Simulation summary

crystal & space group & system & method & remark & resonant frequency of phonon–defect scattering [THz] \\
\hline
zinc-blende BP & F-43m & Sb on P's site, neutral & PBEsol (partly with r2SCAN force constants) + T-matrix & not checked against measurements & 4.2 \\
zinc-blende GaAs & F-43m & Pt on Ga's site, charge -1 & r2SCAN + T-matrix & not checked against measurements; the defect's scattering is probably a little low; a weak resonance can come from the cell's size; rough, as its electronic state depends on the k-points; sensitive to a small gap between the defect's levels & 1.3 \\